Computed values

LiAg3 [I4/mmm] by PBEsol → lattice constant a 3.987 Å, lattice constant c 8.040 Å, density 8.588 g/cm³, mean distance to the nearest neighbour 2.819 Å, shortest distance between two atoms 2.819 Å
alpha-tungsten disilicide (001) surface, slab thickness = 15.6 Å by LDA → work function 4.70 eV [observed: WSi2 (I4/mmm): work function 4.62 eV]
Fe4CoPtNi2 [#123], Zn_{Ni} center (next to 8 Fe and 4 Pt), 1 in every 8 substituted by PBEsol → substitution energy -0.10 eV
inverse spinel magnesium gallate [#74], neutral V_{Ga} center (4-fold site), pure-element reservoirs, 28-atom supercell by MACE-MPA-0 (machine-learned potential) → defect formation energy 9.33 eV
Sr11In3Al4 [#225], neutral In_{Sr} center (6-fold site), supercell of 36 atoms by WC → density of states within about 0.4 eV of the Fermi level 0.694 states/eV per atom
ordered Mg0.5Zn0.5O (010) surface [#26], slab thickness = 22.4 Å by PBEsol+D3(BJ) (remark: doubtful: it includes the strain energy of another functional's geometry) → surface energy 1.64 J/m²
diamond-cubic germanium by GFN1-xTB (tight binding) → shear modulus (Hill average) 33.23 GPa, Young's modulus (Hill average) 86.02 GPa, elastic constant C11 104.7 GPa, elastic constant C12 52.13 GPa, elastic constant C44 38.89 GPa, Poisson's ratio (Hill average) 0.294 [observed: shear modulus 54.8 GPa, Young's modulus 128 GPa, C11 129 GPa (single crystal, 300 K), C12 48 GPa (diamond), C44 67.1 GPa (diamond structure), Poisson's ratio 0.273 (300 K)]
HfTiSnSiO8 [I-4m2] by PBEsol → energy of formation -2.67 eV per atom
GeSc2SeTe3 (100) surface [#44], slab thickness = 14.5 Å by r²SCAN (remark: doubtful: it includes the strain energy of another functional's geometry) → surface energy 0.15 J/m²
defect chalcopyrite cadmium aluminum selenide [#82] by PBEsol → highest zone-centre vibration of the computed cell 370.7 cm⁻¹
Sr2SnS4 [#40], neutral S_{Sn} center, pure-element reservoirs, 28-atom supercell by PBE → defect formation energy 3.08 eV
ordered Hf0.75Zr0.25Se2 [#12], neutral V_{Hf} center (site 2 of 2), supercell of 24 atoms by HSEsol (remark: doubtful) → net spin moment of the cell 0.500 μB, largest spin moment on one atom 0.089 μB
WAsBr, 2D sheet, +2% in-plane biaxial strain by HSE06 → calculated widest gap near the Fermi level 1.487 eV, calculated gap between filled and empty levels 1.487 eV
FeB-type lanthanum monosilicide by PBE → energy of formation -0.74 eV per atom [observed: formation enthalpy -130 kJ/mol (298 K)]
HfTiO4 [I-4m2], (100) surface, 7.8 Å film by PBE (remark: doubtful: it includes the strain energy of another functional's geometry) → surface energy 0.63 J/m²
SnSb2Se2Te2 [R3m], sheet, 1 layer by LDA+SOC (remark: doubtful: it includes the strain energy of another functional's geometry) → energy of formation -0.17 eV per atom